Rh3PtAl4 (Pmmm), at 3 GPa by PBEsol => min. optical phonon freq. at Γ (imag. as negative) 99.26 cm^-1
AgAlSe2 (P3m1) by PBEsol => min. optical phonon freq. at Γ (imag. as negative) 52.58 cm^-1
Cd2Fe3Si (R-3m), +1.6% isotropic strain within the (0001) plane by HSE06 (remark: without LO-TO splitting) => highest optical phonon frequency at Γ 393 cm^-1
AgGa2PSe2 (I-4m2) by PET-MAD-S 1.6 (machine-learned potential) => min. optical phonon freq. at Γ (imag. as negative) 37.06 cm^-1, direction-averaged lattice contribution to the thermal conductivity at 300 K 2.077 W/(m·K), lattice thermal conductivity perpendicular to the c axis at 300 K 2.597 W/(m·K), average lattice thermal conductivity of the isotopically pure crystal at 300 K 2.097 W/(m·K)
Mn2CoZn (P4mm) by LAK => density of states within about 0.2 eV of the Fermi energy 0.621 states/eV per atom, mean Fermi velocity ⟨vF⟩ 3.111 10⁵ m/s, spin polarisation in the vicinity of the Fermi level -45.99 %, largest local spin magnetic moment μ_spin 3.924 μB
Zr3Sn (P63/mmc) by HSE06 => density of states within about 0.2 eV of the Fermi energy 0.686 states/eV per atom
TiSn2Se6 (C2/m), -3% (001) biaxial strain, out-of-plane dimension fixed by HSE06 (remark: doubtful) => theoretical band gap Eg 0.30 eV
Y2PtPd (Fm-3m) by PBEsol => density of states within about 0.2 eV of the Fermi energy 0.579 states/eV per atom, mean Fermi velocity ⟨vF⟩ 6.525 10⁵ m/s, arithmetic mean of the Voigt and Reuss shear moduli 38.20 GPa, Young's modulus (Voigt–Reuss–Hill average) 102.9 GPa, C11 162.2 GPa, C12 86.99 GPa
potassium azide (KN3) (R-3m) by SCAN0 => theoretical Eg^dir 6.651 eV
CaWF6 (P312) by PBEsol => bulk modulus K 32 GPa
YTiCu2 (P4/mmm), on the lattice of YTiRu2 by PBEsol => Drude plasma energy ħω_p along the c axis 3.505 eV, mean ρ0 × λ over crystal directions 9.977 10⁻¹⁶ Ω m², basal-plane ρλ 8.654 10⁻¹⁶ Ω m², ρλ along the c-axis 14.37 10⁻¹⁶ Ω m²
A15 trichromium silicide, -3.6% isotropic strain within the (001) plane by SOGGA => density of states within about 0.2 eV of the Fermi energy 0.613 states/eV per atom, strain energy Es 60.37 meV atom⁻¹, average in-plane stress (tensile positive) -25.75 GPa
Ba3Mg2Cu2As4 (P-3m1) by PET-MAD-S 1.6 (machine-learned potential) => atomic volume 25.9 Å^3/atom
WRuIr2 (P4/mmm) by PET-OMat-S (machine-learned potential) => C44 249.6 GPa, Hill-averaged Poisson ratio 0.245, longitudinal wave speed cL in a polycrystal 5.583 km s⁻¹, vt (polycrystal) 3.245 km s⁻¹, Debye characteristic temperature from elastic data 438.4 K
Mg2Cu3S4Te (R3m), -1.5% axial strain in the [0001] direction by HSE06 => density of states within about 0.2 eV of the Fermi energy 0.523 states/eV per atom, strain energy Es 1.173 meV atom⁻¹, uniaxial normal stress (compression negative) -1.029 GPa
β-PdCu by LDA => density of states within about 0.2 eV of the Fermi energy 0.992 states/eV per atom, mean Fermi velocity ⟨vF⟩ 3.095 10⁵ m/s